With hybrid DFT (HSE06), we obtain for HfMn2As2 in I4/mmm, No. 139 an elastic constant C33 of 322.4 GPa, an elastic constant C44 of 71.54 GPa, a Poisson's ratio (Hill average) of 0.325, a longitudinal speed of sound in a polycrystal of 5.419 km/s, a transverse speed of sound in a polycrystal of 2.761 km/s and an elastic Debye temperature of 377.6 K.
Calculations on LaCuCdAs2 in P3m1, No. 156 with vdW-DF2 yield an elastic constant C33 of 70.72 GPa, an elastic constant C44 of 11.96 GPa and a Poisson's ratio (Hill average) of 0.293.
Calculations on Al4NPAs2 in P-4m2, No. 115 with DFT (r2SCAN) yield an elastic constant C33 of 128.2 GPa, an elastic constant C44 of 67.97 GPa, a Poisson's ratio (Hill average) of 0.261, a Vickers hardness (empirical estimate) of 8.381 GPa, a longitudinal speed of sound in a polycrystal of 7.079 km/s and a transverse speed of sound in a polycrystal of 4.027 km/s.
Calculations on LaRuCoSi2 in I-4m2 with DFT (r2SCAN) yield an elastic constant C33 of 139.8 GPa, an elastic constant C44 of 93.91 GPa, a Poisson's ratio (Hill average) of 0.224, a longitudinal speed of sound in a polycrystal of 5.823 km/s, a transverse speed of sound in a polycrystal of 3.472 km/s and an elastic Debye temperature of 445.2 K.
Calculations on CaH2S2 in P-3m1 (on the lattice of SrH2S2) with vdW-DF yield an elastic constant C33 of 15.41 GPa, an elastic constant C44 of 7.46 GPa and a Poisson's ratio (Hill average) of 0.230.
With DFT-PBEsol, we obtain for ZnPb4S3Se2 in I4/mmm, No. 139 an elastic constant C33 of 91.56 GPa, an elastic constant C44 of 2.73 GPa and a Poisson's ratio (Hill average) of 0.334.
Calculations on Cd3HfRh8 in P3m1, No. 156 with DFT-PBEsol yield an elastic constant C33 of 327.3 GPa, an elastic constant C44 of 29.75 GPa, a Poisson's ratio (Hill average) of 0.368, a longitudinal speed of sound in a polycrystal of 4.867 km/s, a transverse speed of sound in a polycrystal of 2.221 km/s and an elastic Debye temperature of 297.2 K.
With hybrid DFT (HSE06), we obtain for Mg3Pt2In2 in R-3m, No. 166 an elastic constant C33 of 148.3 GPa, an elastic constant C44 of 24.24 GPa, a Poisson's ratio (Hill average) of 0.365, a longitudinal speed of sound in a polycrystal of 3.907 km/s, a transverse speed of sound in a polycrystal of 1.801 km/s and an elastic Debye temperature of 225.8 K.
Calculations on Cs2SnBr4I2 in I4/mmm, No. 139 (on the lattice of Cs2SnCl4I2) with DFT-PBEsol yield an elastic constant C33 of 21.62 GPa, an elastic constant C44 of 7.42 GPa, a Poisson's ratio (Hill average) of 0.392, a longitudinal speed of sound in a polycrystal of 2.297 km/s, a transverse speed of sound in a polycrystal of 0.968 km/s and an elastic Debye temperature of 99.69 K.
Calculations on BiIn2FeO6 in R3, No. 146 with DFT (r2SCAN) (remark: not the ground state) yield an elastic constant C33 of 193.8 GPa, an elastic constant C44 of 55.81 GPa, a largest spin moment on one atom of 4.033 μB, a Poisson's ratio (Hill average) of 0.347, a longitudinal speed of sound in a polycrystal of 5.628 km/s and a transverse speed of sound in a polycrystal of 2.723 km/s.
Calculations on Pd5GeP in P4/mmm, No. 123 (on the lattice of Pd5SnP) with DFT-PBEsol yield an elastic constant C33 of 208.0 GPa, an elastic constant C44 of 38.56 GPa, a Poisson's ratio (Hill average) of 0.363, a longitudinal speed of sound in a polycrystal of 4.558 km/s, a transverse speed of sound in a polycrystal of 2.113 km/s and an elastic Debye temperature of 285.6 K.
Calculations on LaHgPb in P63mc, No. 186 with DFT-PBEsol yield an elastic constant C33 of 68.75 GPa, an elastic constant C44 of 30.97 GPa, a Poisson's ratio (Hill average) of 0.325, a longitudinal speed of sound in a polycrystal of 2.777 km/s, a transverse speed of sound in a polycrystal of 1.415 km/s and an elastic Debye temperature of 155.7 K.
With DFT-PBEsol, we obtain for La2Ni3MnSi4 in P-4m2, No. 115 (on the lattice of La2Ni3MnGe4) an elastic constant C33 of 144.8 GPa, an elastic constant C44 of 76.11 GPa, a largest spin moment on one atom of 2.660 μB, a Poisson's ratio (Hill average) of 0.253, a longitudinal speed of sound in a polycrystal of 5.209 km/s and a transverse speed of sound in a polycrystal of 2.996 km/s.
With DFT-PBEsol, we obtain for KLaCl4 in P4/mmm, No. 123 (on the lattice of KLaBr4) an elastic constant C33 of 20.49 GPa, an elastic constant C44 of 4.42 GPa and a Poisson's ratio (Hill average) of 0.219.
With DFT-PBEsol, we obtain for Pt5Au in P-62m an elastic constant C33 of 358.9 GPa, an elastic constant C44 of 30.54 GPa, a Poisson's ratio (Hill average) of 0.409, a longitudinal speed of sound in a polycrystal of 3.943 km/s, a transverse speed of sound in a polycrystal of 1.547 km/s and an elastic Debye temperature of 209.7 K.
Calculations on LuOF in R-3m (on the lattice of DyOF) with DFT (r2SCAN) yield an elastic constant C33 of 138.7 GPa, an elastic constant C44 of 76.90 GPa, a Poisson's ratio (Hill average) of 0.278, a longitudinal speed of sound in a polycrystal of 4.584 km/s, a transverse speed of sound in a polycrystal of 2.542 km/s and an elastic Debye temperature of 356.2 K.